First-principles data

GGA-PBEsol gives hydrogen atoms randomly occupying nitrogen lattice sites in cubic TiN (titanium nitride) (space group Fm-3m) (12.0 per 100 lattice sites, or 24% of the N sites) a crystal density of 5.26 g/cm^3 and a volumetric strain with respect to the ideal crystal with an equal number of sites (error bar of at least 0.5 percentage points) of -0.6 %.
r²SCAN predicts that an unsupported 0.76-nm-thick nanosheet with (110) faces, made of cubic Cu (space group Fm-3m) (6 atomic layers) (remark: not checked against measurements) has a formation energy per atom relative to the parent bulk crystal at 0 K of 0.342 eV per atom and an excess energy normalized by the nominal surface area at 0 K of 1.82 J m-2.
LAK on r2SCAN geometries predicts that an O atom (bonded to 1 In and 3 Zn; 3.24 Å from the defect) at interstitial H (charge -1; as a hydroxyl; nearest metals In at 2.7 Å, In at 2.7 Å, In at 2.9 Å, In at 3.1 Å and Zn at 3.1 Å) in a-InZnO (In:Zn = 1:1) (remark: such values missed their lab check; a learned potential made the glass; it may ionize in a larger cell; metals trap two of the electrons, and in HSE06 such forms are almost never as stable as charge +1; includes a lasting rearrangement of the glass) has a nuclear quadrupole coupling constant C_Q of ¹⁷O of 1.58 MHz.
r2SCAN-D4//ωB97X-D3(BJ) gives the gas-phase bond fission of SiCl3(O2CH) yielding SiCl2(O2CH) + Cl (remark: not checked against measurements) a bond dissociation energy (BDE) at 0 K of 4.62 eV.
LAK on r2SCAN geometries predicts that an H atom (neighbours In at 1.91 Å (which has 5 O), In at 1.98 Å (5 O), In at 2.38 Å (5 O); nearest O at 2.73 and 2.79 Å) at an O vacancy holding one H (charge +1; as H on metal; the missing O was bonded to 3 In; nearest metals In at 2.0 Å, In at 2.1 Å, In at 2.2 Å, In at 3.2 Å and Ga at 3.6 Å) in amorphous In-Ga-Zn oxide (In:Ga:Zn = 3:1:1) (remark: such values missed their lab check, which had only other elements; a learned potential made the glass) has a NQCC C_Q for ²H of 0.047 MHz and an electric field gradient asymmetry parameter of 0.68.
RPBE//r2SCAN+rVV10 gives the reaction Hf* + F* + Hhfac(g) → Hf(hfac)* + HF(g) at a top Hf atom (originally bonded to 5 F and 1 O) on a-HfO2 surface, F surface density 6.7 nm⁻² (1.19 nm² cell) (remark: not checked against measurements; a state may be metastable; one patch of a glass that a learned potential made; the surface is metastable, as it has a lower form) a ligand-uptake reaction energy of 0.89 eV.
optB88-vdW//r2SCAN+rVV10 predicts that a full inhibitor layer of benzenethiol (bound by PhSH → C6H5* + S* + ½ H2) on pristine W(110) (1.48 nm² cell, 2.0 molecules per nm²) (remark: r2SCAN+rVV10 missed its lab check on layers' densities and losses; the first product reacted further; this form may be reached only by further steps) has an average ΔE of reaction per molecule of -4.88 eV and a reaction energy for returning the most weakly bound molecule to the layer of -4.29 eV.
PBEsol on HSE06 geometries gives the vacancy-O pair (Va_{Si}–O_{N}) in sinoite (Si2N2O) (charge -2, spin 1/2, about C1 symmetry, nucleus: Si with 1 O at 1.63 Å and 3 N at 1.66 to 1.73 Å, 1.66 Å from the atom with the most spin) a Voronoi atomic spin population ρ of 0.010 electrons.
r2SCAN+rVV10 predicts that the reaction Si-O + CH3OH → Si-OCH3 + H-O of one molecule with one Si-O bond in SiO2 in non-crystalline form (at one 1.64 Å bond picked for a low transition state, with the attacked Si bonded to 4 O, and the leaving O to 2 Si at an angle of 128° to the bond) (remark: barely checked against measurements; a learned potential made the glass; probably about 0.2 eV too low, to judge by coupled cluster on molecules) has an energy of the activated complex relative to the free gas and the bare glass of 0.18 eV and an energy barrier relative to the most stable pre-reaction complex at the bond of 0.51 eV.
r2SCAN+rVV10//rev-vdW-DF2 gives the surface reaction CH3N_ads → CH2N_ads + H_ads on single-crystal Mo(321) (remark: not checked against measurements) a Δ_rE for separately adsorbed species of -0.70 eV.
rev-vdW-DF2 predicts that CH4_ads → CH3_ads + H_ads on aluminum-terminated Al3Ti(110) has a d_TS(C-H), breaking bond of 1.58 Å, an imaginary frequency of the transition state (magnitude, rigid slab) of 1294 1/cm, a total net Bader charge of the adsorbed species in the TS geometry of -0.91 e and a zero-point vibrational energy correction to the forward reaction barrier of -0.16 eV.
HSE gives the vacancy-Mg pair (Va_{C}–Mg_{Si}) in 4H-SiC (on the hexagonal site of C and the quasi-cubic site of Si, net spin 0 μB at charge 0 and 1 μB at charge -1) a ΔQ (0/-1) of 1.39 amu^½ Å and a maximum ionic displacement between the 0 and -1 charge states of 0.14 Å.
ωB97M-V//ωB97X-D3(BJ) predicts that the gas-phase dissociation Mo(PMe3)⁺ → Mo⁺ + PMe3 (remark: not checked against measurements) has a dissociation energy D_0 of 2.44 eV.
ωB97X-D3(BJ) predicts that gaseous SiMe2(SiH3) (name: dimethyl(silyl)silicon) has a q_Hirshfeld(central Si) of 0.19 e, a net Hirshfeld charge of each methyl (CH3) ligand of -0.07 e, a q_Hirshfeld(SiH3) of -0.05 e, a Hirshfeld spin population on the central Si atom of 0.73, a Hirshfeld spin population ρ_spin of each coordinated methyl group of 0.07 and an integrated Hirshfeld spin density on the silyl group of 0.12.
DFT-LDA gives Gd-doped tetragonal (P42/nmc) Hf0.5Zr0.5O2 with Gd on 6.25% of cation sites and compensating vacancies on 1.56% of O sites (stress-free, one quasi-random Hf15Zr15Gd2O63 cell) (remark: not checked against measurements; the cell is held, and may deform if free) a mean optical dielectric constant of 5.35.
r²SCAN gives the (0001) I2 intrinsic stacking fault in hexagonal AlN (aluminum nitride) (space group P63mc) (under 2% tensile biaxial strain in the plane) (remark: not checked against measurements) a fault energy per unit area of 279 mJ/m².
r2SCAN-D4//ωB97X-D3(BJ) predicts that gaseous SeF⁺ (triplet, cation of: selenium monofluoride) (remark: the singlet is spin-contaminated, so the true gap is probably about twice this) has a triplet-to-singlet electronic energy change of 0.38 eV.
TASK gives a-Al2O3/a-InGa3Zn2O8 interface with a nearby oxygen vacancy (1.6 Å into the amorphous InGa3Zn2O8 from interface 2, at a site bonded to 1 Ga + 2 Zn) (remark: one site in one model; one charge is only metastable; the glass itself may hold the carrier; includes a wider rearrangement of the stack; a lower structure may be missing; the same calculation in HSE06 missed its lab check) an E(+2/+1) − E_V, with E_V of amorphous InGa3Zn2O8 of 3.70 eV.
r²SCAN predicts that a Ga atom (bonded to 4 O; 3.46 Å from the defect) at an O vacancy (charge 0; the missing O was bonded to 1 In and 3 Zn; nearest metals Zn at 1.7 Å, Zn at 1.9 Å, In at 2.0 Å, Zn at 2.5 Å and Ga at 3.5 Å) in am-InGaZnO4 (remark: not checked against measurements; a learned potential made the glass; it may ionize in a larger cell; with the core hole its sign may differ) has an initial-state chemical shift of the Ga 1s binding energy from its mean in the defect-free film of -0.05 eV and an initial-state contribution to the Ga 1s binding energy shift, referenced to the same atom with no defect present of 0.00 eV.
r²SCAN predicts that a Zn atom (bonded to 4 O; 3.02 Å from the defect) at interstitial H (charge -1; as H on metal; nearest metals In at 1.8 Å, Zn at 1.8 Å, Ga at 2.8 Å, In at 2.9 Å and Zn at 3.0 Å) in amorphous indium gallium zinc oxide with an atomic ratio of In:Ga:Zn = 4:2:3 (remark: not checked against measurements; a learned potential made the glass; usually not the lowest form at this charge; without the cell's charged background, about 0.2 eV higher per unit of positive charge; with the core hole its sign may differ) has an initial-state chemical shift of the Zn 1s binding energy from its mean in the defect-free film of 0.13 eV and an initial-state contribution to the Zn 1s binding energy shift, referenced to the same atom with no defect present of -0.02 eV.
HISS predicts that interstitial C near the interface of SiO2 on 4H-SiC(11-20) (0.9 Å into the 4H-SiC from interface 1, bonded to 1 C + 2 Si at charge +2, bonded to 1 C + 3 Si at charge -2, Fermi level at the VBM of 4H-SiC, against graphite) (remark: one site in one model; a lower state of another sort isn't counted; not checked against measurements) has a formation energy for a defect charge of -1 of 7.10 eV.
GGA-PBEsol predicts that the Si vacancy on the Si-terminated C49-TiSi2(010) surface (ideal cut, lowest-energy termination) (remark: not checked against measurements; this ideal face wouldn't be stable in equilibrium) has an effective formation energy with chemical potentials set by the stoichiometric bulk crystal at 300 °C of 0.64 eV.
ωB97M-V/C-PCM//B3LYP-D4 gives water attack facilitated by H3PO4(aq) on the SiN_x model cluster Si(NH2)F2-NH2 with rupture of the Si–N bond (3 further explicit waters, etchant at 1 mol/L, associative path) (remark: this method missed its lab check) a ΔG_RC relative to isolated reactants (T = 25 °C) of 24.0 kJ/mol, a Gibbs free energy of the first transition state (Si-O bond formation and H transfer) relative to the separated reactants at 25 °C of 29.5 kJ/mol, a free energy of intermediate 1 (adduct) at 25 °C with respect to the separated reactants of 4.6 kJ/mol, a ΔG of TS2 vs. separated reactants (H transfer, 25 °C) of -2.4 kJ/mol, a G(INT2, adduct) − G(separated reactants) at 25 °C of -46.4 kJ/mol and a G_rel of the 3rd TS (Si-O bond-forming step, T = 25 °C, zero at separated reactants) of -25.6 kJ/mol.
PBE0-D3(BJ) gives the gas-phase reaction Ga(NMe2)3 + H2S → Ga(NMe2)2(SH) + HNMe2 an imaginary frequency of the transition state (absolute value) of 321 1/cm, a d_TS(S-H), breaking bond of 1.467 Å, a d_TS(Ga-N), breaking bond of 1.907 Å, a length of the incipient N-H bond at the first-order saddle point of 1.614 Å and a length of the incipient Ga-S bond at the first-order saddle point of 2.757 Å.
LC-ωPBE-D3(BJ)/SMD//B3LYP-D4 gives the oxidative attack of Br2 on the Ge–Te bond of the GeH2(OH)–TeGeH3 cluster model of GeTe in water (3 further explicit waters, etchant at 1 mol/L, multistep oxidation) (remark: this method missed its lab check; rough, as its top isn't a saddle) a ΔG‡(25 °C, largest rise from reactants or any earlier minimum) of 43.8 kJ/mol and a log10 k (Eyring, per bond, k in s⁻¹, 25 °C, 1 M etchant) of 5.1.
a collision-limit estimate on CCSD(T)//PBE0-D3(BJ) gives the gas-phase reaction Se(OMe)2 → Se(OMe) + OMe (remark: not checked against measurements) a log10 of an upper bound on the high-pressure rate constant in s⁻¹ at 200 °C of -8.0, a log10 of an upper bound on the high-pressure rate constant in s⁻¹ at 300 °C of -3.3 and a log10 of an upper bound on the high-pressure rate constant in s⁻¹ at 400 °C of -0.1.
optB88-vdW//rev-vdW-DF2 gives RuI3 adsorbed on Ru/Si-terminated CsCl-type RuSi(110) (remark: the same calculation in rev-vdW-DF2 missed its lab check on binding energies) a G_ads (harmonic), 10 Pa, 200 °C of -3.65 eV, a G_ads (harmonic), 10 Pa, 300 °C of -3.34 eV and a G_ads (harmonic), 10 Pa, 400 °C of -3.03 eV.
CCSD(T)//ωB97X-D3(BJ) gives the dissociative attachment process e + OsOCl2 → O⁻ + OsCl2 in the gas phase (remark: not checked against measurements; some of this molecule's thresholds have a large triples correction) a thermodynamic threshold energy at 0 K of 4.33 eV.
ωB97X-D3(BJ) predicts that the pre-reaction adduct of CH3C(O)OH with the OSiH2OSiH2OSiH2 ring en route to CH3C(O)OSiH2OSiH2OSiH2OH in the gas phase (singlet; second reactant: a molecular model of a siloxane ring of three Si; surface modeled: silica) has an entropy change from the isolated reactants at 298 K and 1 bar of -158.2 J/(mol K) and a net Hirshfeld charge on the first reactant moiety of 0.06 e.
B2GP-PLYP-D3(BJ)//ωB97X-D3(BJ) gives the gas-phase dissociative ionization e⁻ + Nb(NtBu)(NEt2) → Nb(NEt2)⁺ (rearranged) + NtBu + 2 e⁻ (remark: not checked against measurements; a ground state's spin is unsure) a thermodynamic threshold energy at 0 K of 11.07 eV.
r2SCAN+rVV10 gives polar orthorhombic (Pca21) ZrO2 with Sr on 3.12% of the cation sites and compensating vacancies on 1.56% of the O sites (stress-free, one quasi-random Zr31SrO63 cell) a mean static dielectric constant at fixed strain of 25.2, an ε_a at fixed strain (static, long axis) of 21.6, a static dielectric constant along b at fixed strain of 26.3 and a static relative permittivity ε_r along the polar c-axis at constant strain of 27.6.
r²SCAN gives an O atom (bonded to 4 In; 2.60 Å from the defect) at interstitial H (charge +1; as a hydroxyl; nearest metals In at 2.7 Å, In at 2.7 Å, In at 2.8 Å, In at 2.8 Å and In at 2.9 Å) in amorphous indium gallium zinc oxide with an atomic ratio of In:Ga:Zn = 10:1:1 (remark: not checked against measurements; a learned potential made the glass; without the cell's charged background, about 0.2 eV higher per unit of positive charge; with the core hole its sign may differ) an initial-state chemical shift of the O 1s binding energy from its mean in the defect-free film of 0.23 eV and an initial-state contribution to the O 1s binding energy shift, referenced to the same atom with no defect present of 0.08 eV.